Simulation summary

1. 4H-SiC [P6₃mc], tantalum interstitial defect (Taᵢ), spin-polarized, total moment 0 μB at charge state +1 and 1 μB at charge state 0: r2SCAN meta-GGA (remark: a lower electronic state was found; such barriers missed their lab check, and real ones can be far lower) Marcus barrier for electron capture in charge state +1 0.01 eV, Marcus barrier for hole capture in charge state 0 1.08 eV
2. OH-terminated α-cristobalite SiO₂(101) bearing 4.9 single Si–OH groups per square nanometer, O atom (in C3H7O2Si; bonded to C and Si) of the adsorbed product of the step O-SiMe2(NMe2)* + HCOOH → O-SiMe2(O2CH)* + HNMe2 (earlier: SiMe2(NMe2)2 binds at O-H and loses NMe2 as HNMe2), adsorption density 0.61 nm⁻²: r2SCAN ΔSCF on r2SCAN+rVV10 geometries (remark: its lab check passed, but had no case like this; the product may have lower forms) O 1s XPS peak position on a binding-energy scale zeroed at the adsorbate-free surface's vacuum level and calibrated with one measured line 539.57 eV, O 1s BE shift from the substrate signal 1.59 eV, ΔBE_initial(O 1s) vs. substrate peak 1.44 eV, core-hole screening contribution to the O 1s BE shift relative to the substrate signal 0.15 eV
3. amorphous InGaZnO4 (cooled at 270 K/ps), O atom (bonded to 3 In and 1 Zn at 2.05 to 2.22 Å), defect-free, quenched sample 4: r2SCAN with semicore states (remark: such values missed their lab check; a learned potential made the glass) C_Q(¹⁷O) 1.66 MHz
4. C-type Y₂O₃, zinc incorporated on the yttrium sublattice (ZnY), 24d site, 6-fold O coordination, mean distance 2.28 Å: DD-RSH-CAM (remark: this charge state isn't settled) minimum Zn–O interatomic distance in charge state +3 1.96 Å, Δr(Zn) from the lattice site, q = +3 0.65 Å
5. bcc Mo Σ5 (210)[001] symmetrical tilt grain boundary with Cu impurity, one solute per 0.89 nm² of GB, occupying the most loosely packed Mo site: r2SCAN meta-GGA (remark: this method missed its lab check) impurity segregation energy with respect to the substitutional position in bulk Mo (negative = attractive) -0.27 eV
6. Si(001)-(2×1) surface terminated with hydrogen except at the reaction site, band of the symmetric Ge-H stretch of GeH3 bonded to Ge (one mode per cell) at the reacting site after the step GeH4(g) → GeH3* + H* (at the two atoms of one dimer (bare Ge and bare Ge)), 2.4 nm² per periodic cell: rev-vdW-DF2 (remark: the product may have lower forms) wave number (harmonic) 2037 1/cm
7. amorphous SiO2 on amorphous InGaZnO4 (model 2), Si atom (bonded to 3 O at 1.62 to 1.64 Å and 1 Si at 2.49 Å; 1.5 Å from the defect's centre; 4.9 Å into the amorphous SiO2 from the interface) at an O vacancy (charge 0; 4.4 Å into the amorphous SiO2 from the interface) in a stack: PBEsol ΔSCF on HSE06 geometries (remark: atoms' shifts narrowly missed their lab check; one small model of the interface; the frozen core made Si's shifts 12% too large in test molecules) EB − ⟨EB⟩ for Si 2p (average taken inside the amorphous SiO₂ without the defect) -0.63 eV, initial-state contribution to the Si 2p core-level shift relative to the mean line position inside defect-free amorphous SiO₂ -0.04 eV, Si 2p binding energy shift arising from final-state effects, relative to the average line inside the amorphous SiO₂ in the absence of the defect -0.59 eV
8. gas-phase reaction HfCl4 + Si(OH)(OSiH3)3 → Hf(OSi(OSiH3)3)Cl3 + HCl, second reactant: a molecular model of a lone silanol; surface modeled: silica: ωB97X-D3(BJ) d(Hf-Cl) for the reacting bond of reactant 1 2.31 Å, Mayer bond index for the Hf-Cl bond that reacts in the first reactant 1.17, Hirshfeld charge of Hf in the first reactant 0.66 e, reacting H-O bond distance in reactant 2 0.96 Å, Mayer bond order of the second reactant's reacting hydrogen–oxygen bond 0.93
9. CH₃ on tetragonal MoSi₂(112) with Si termination: RPBE//rev-vdW-DF2 (remark: the same calculation in rev-vdW-DF2 missed its lab check on binding energies) G_ads (harmonic), 10 Pa, 200 °C -1.24 eV, G_ads (harmonic), 10 Pa, 300 °C -1.01 eV, G_ads (harmonic), 10 Pa, 400 °C -0.77 eV
10. N-containing SiO₂ on Si(110), Si dangling bond (backed by three Si, a centre of the Pb family) near the interface, Si side of interface 2, d = 1.0 Å: TASK (remark: one site in one model; shallow levels aren't counted) equilibrium trap charge state with EF at Ev of Si 0.00 e, defect charge state with the Fermi level at the Si conduction band edge -1 e
11. aluminum substituted for copper at the (101)[010] symmetrical tilt grain boundary in theta-CuAl₂, one antisite per 0.92 nm² of boundary area: DFT (PBEsol) (remark: not checked against measurements; a lower structure of the clean boundary exists) Rice-Wang change in work of separation per antisite atom, with the antisite atom at its most stable site on either fracture surface (negative = embrittling) -0.57 eV
12. wurtzite-type Al₀.₇₅Sc₀.₂₅N with boron substituted on 8.33% of the cation sites, (0001) layer biaxially strained by +3%, one quasi-random Al₃₂Sc₁₂B₄N₄₈ structure, one polar domain: r2SCAN+rVV10 (remark: not checked against measurements) piezoelectric coefficient e33 3.17 C m⁻², piezoelectric coefficient e31 -0.49 C m⁻², piezoelectric coefficient e15 -0.06 C m⁻², effective piezoelectric stress coefficient e31,f of a clamped film -2.55 C m⁻²
13. Ru [P6₃/mmc], Sn impurity on the (0001) surface, (01-19) vicinal, no reconstruction, terraces averaging 10.5 Å in width separated by alternating A- and B-type steps, for the close-packed A-step with a square microfacet, coverage of one Sn per 8.1 Å of step, Sn adatom in a threefold hcp hollow of the terrace: DFT (PBEsol) z − z(unrelaxed terrace) 2.10 Å, nearest Sn–Ru separation 2.68 Å
14. bare rutile SnO2(110), reaction HfCl4 → HfCl3* + Cl* (dissociative adsorption), 1.29 nm² cell: r2SCAN+rVV10 (remark: sensitive to the slab's thickness) formed Hf-O bond length in the final state (FS) 2.03 Å, formed Cl-Sn bond length in the final state (FS) 2.36 Å
15. Cl adatom on Cu(111): optB88-vdW//rev-vdW-DF2 (remark: the same calculation in rev-vdW-DF2 missed its lab check on binding energies) G_ads (harmonic), 10 Pa, 200 °C -2.35 eV, G_ads (harmonic), 10 Pa, 300 °C -2.15 eV, G_ads (harmonic), 10 Pa, 400 °C -1.95 eV
16. single Al atom on freestanding 1H-MoS₂ monolayer with one S vacancy in the top S layer, adatom arriving from the upper side, at its relaxed position, 80-atom periodic layer: HSE06+rVV10 on r2SCAN+rVV10 geometries HOMO energy relative to the vacuum level on the atom's side -6.17 eV, LUMO energy relative to the vacuum level on the atom's side -4.75 eV
17. Pt ad-cluster of 6 atoms on a freestanding MoS₂ sheet one layer thick, lacking one in 16 of its top S atoms, most stable structure located, not reacted with the substrate: HSE06+D3(BJ)//r2SCAN+rVV10 (remark: the same calculation in r2SCAN+rVV10 missed its lab check) mean adsorption energy per atom relative to free atoms (positive = exothermic) 4.47 eV
18. SiF₂(ads) on CoSi₂(111) with Si termination: r2SCAN+rVV10//rev-vdW-DF2 (remark: the same calculation in rev-vdW-DF2 missed its lab check on binding energies) G_ads (harmonic), 10 Pa, 200 °C -1.27 eV, G_ads (harmonic), 10 Pa, 300 °C -1.02 eV, G_ads (harmonic), 10 Pa, 400 °C -0.77 eV
19. wurtzite-type ZnO with magnesium substituted on 50% of the cation sites, ε = -2% (biaxial), (0001) film, Zn₂₄Mg₂₄O₄₈ SQS supercell, collective wurtzite-to-wurtzite inversion via the layered-hexagonal geometry: r2SCAN+rVV10 half the switched polarization along c 89.8 μC cm⁻², average relative displacement of anions and cations on polarization reversal 1.313 Å, mean effective charge of an anion over its switching displacement -1.96 e
20. gaseous TeOBr, name: bromooxotellurium: B2GP-PLYP-D3(BJ)//ωB97X-D3(BJ) (remark: not checked against measurements) VIE 8.77 eV, IE_ad 8.80 eV, vertical electron affinity (VEA) 2.01 eV
21. N occupying the oxygen site in amorphous 2:2:1 In-Ga-Zn oxide, former O site (originally 3 × In at 2.12/2.19/2.25 Å, 1 × Zn at 2.13 Å): HISS (remark: a learned potential made the glass; not checked against measurements, and a related check on crystals missed; a single hole may be bound too weakly; one site in one model) transition level ε(+1/0) measured down from the CBM 1.04 eV, transition level ε(0/-1) measured down from the CBM 1.38 eV, transition level ε(+1/0) measured from the VBM 2.29 eV, transition level ε(0/-1) measured from the VBM 1.95 eV
22. the gas-phase dissociative electron attachment e⁻ + AlHFCl → AlHCl + F⁻: ωB97M-V//ωB97X-D3(BJ) (remark: not checked against measurements) 0 K thermochemical limit for the reaction 3.41 eV
23. gaseous GaMe3, name: trimethylgallium (TMGa): ωB97M-V//ωB97X-D3(BJ) (remark: not checked against measurements) IE_ad 8.58 eV
24. single Cl atom inserted into amorphous Ru₅₀Ta₅₀, in one cell, at the most stable site, with nearby atoms Ta 2.41, Ta 2.45, Ru 2.48, Ta 2.53, Ta 2.57, Ta 2.66 Å away, without zero-point energy: r2SCAN meta-GGA (remark: not checked against measurements; a learned potential made the glass) ΔE_sol per atom from Cl₂(g) at the lowest-energy site 0.76 eV